At the PET-OMat-S (machine-learned potential) level, PbGe4S5 [I4/mmm] shows a lowest zone-centre optic mode frequency (negative when imaginary) of -132.8 cm⁻¹.

At the DFT (PBEsol) level, Ru3Ag [Cmmm, orthorhombic] shows a lowest zone-centre optic mode frequency (negative when imaginary) of -60.20 cm⁻¹.

At the DFT (PBEsol) level, NbVN2 [Pmm2, orthorhombic] shows a lowest zone-centre optic mode frequency (negative when imaginary) of 263.7 cm⁻¹.

At the DFT-LDA level, antiperovskite CdCNi3 [Pm-3m, cubic] shows a lowest zone-centre optic mode frequency (negative when imaginary) of 128.2 cm⁻¹.

According to PET-MAD-S 1.6 (machine-learned potential), Pb4Sn3S5Se2 [R3m, rhombohedral] has a lowest zone-centre optic mode frequency (negative when imaginary) of -29.02 cm⁻¹.

In the lab, unstrained NaBr (B1, Fm-3m) shows a refractive index of 1.6412 (at 589 nm). In the lab, unstrained NaBr (Fm-3m) shows an electronic permittivity of 2.62 (square of refractive index, labelled sodium D line). At the PBE+D3(BJ) level, NaCl-type NaBr (+2.4% isotropic strain within the (001) plane) shows a lowest zone-centre optic mode frequency (negative when imaginary) of 118.5 cm⁻¹, a mean clamped-ion dielectric constant of 2.862, a long-wavelength index of refraction (isotropic average) of 1.692 and a linear birefringence (e-ray index minus o-ray index) of -0.003.

According to DFT (PBEsol), MnSe [P63/mmc] (+0.5% biaxial strain in the (10-10) plane) has a lowest zone-centre optic mode frequency (negative when imaginary) of 95.49 cm⁻¹.

At the DFT (PBE) level, cubic LaAlO3 (+1.5% isotropic strain within the (111) plane) shows a lowest zone-centre optic mode frequency (negative when imaginary) of 105.2 cm⁻¹.

According to SevenNet-l3i5 (machine-learned potential), La2ScRuO6 [P4/mmm, tetragonal] has a lowest zone-centre optic mode frequency (negative when imaginary) of -105.9 cm⁻¹.

At the PET-OMat-S (machine-learned potential) level, LaYTa2S8 [Cm, monoclinic] shows a lowest zone-centre optic mode frequency (negative when imaginary) of -64.19 cm⁻¹.

According to rVV10, SbOBr3 [C2/m, monoclinic] has a lowest zone-centre optic mode frequency (negative when imaginary) of -41.83 cm⁻¹.

According to PET-OMat-S+D3(BJ) (machine-learned potential), trigonal Se [P3221, trigonal] (+1.6% isotropic strain within the (10-10) plane) has a lowest zone-centre optic mode frequency (negative when imaginary) of 110.0 cm⁻¹.

At the DFT-LDA level, Sn2SeH2 [C2/m] shows a lowest zone-centre optic mode frequency (negative when imaginary) of 37.92 cm⁻¹.

According to DFT (PBE), MgPb2TeO6 [Fm-3m] has a lowest zone-centre optic mode frequency (negative when imaginary) of -112.0 cm⁻¹.

According to optB88-vdW, NaCl-type HfC (-3% strain applied along the [001] axis) has a lowest zone-centre optic mode frequency (negative when imaginary) of 390.8 cm⁻¹.

At the DFT (PBE) level, hcp Y [P63/mmc, hexagonal] shows a lowest zone-centre optic mode frequency (negative when imaginary) of 88.07 cm⁻¹.

According to PET-MAD-S 1.6+D3(BJ) (machine-learned potential), Cs4BiTaH12 [P-3m1, trigonal] has a lowest zone-centre optic mode frequency (negative when imaginary) of -145.8 cm⁻¹.

At the DFT (PBEsol) level, Ge3As4 [P31c, trigonal] shows a lowest zone-centre optic mode frequency (negative when imaginary) of 39.00 cm⁻¹.

At the DFT-LDA level, Mg3ZnO4 [Pm-3m, cubic] shows a lowest zone-centre optic mode frequency (negative when imaginary) of 187.2 cm⁻¹ and a mean clamped-ion dielectric constant of 3.700.

At the MACE-MPA-0 (machine-learned potential) level, YScAlN3 [P3m1, trigonal] (+1% isotropic strain within the (0001) plane) shows a lowest zone-centre optic mode frequency (negative when imaginary) of 128.5 cm⁻¹.

At the DFT (PBE) level, MoRh [R-3m] (-1% biaxial strain in the (0001) plane) shows a lowest zone-centre optic mode frequency (negative when imaginary) of 113.6 cm⁻¹.

When unstrained SiO2 (α-quartz, P3121) is measured, the electronic permittivity is 2.4. According to DFT (PBEsol), low quartz (SiO2) (-1% strain applied along the [0001] axis) has a lowest zone-centre optic mode frequency (negative when imaginary) of 125.0 cm⁻¹ and a mean clamped-ion dielectric constant of 2.490.

According to PET-OMat-S (machine-learned potential), Ti2AlCu [P4/mmm, tetragonal] has a lowest zone-centre optic mode frequency (negative when imaginary) of 151.1 cm⁻¹.

At the GFN1-xTB (tight binding) level, Al4PAs2Sb [Pm, monoclinic] (-2.25% isotropic strain within the (010) plane) shows a lowest zone-centre optic mode frequency (negative when imaginary) of -35.14 cm⁻¹.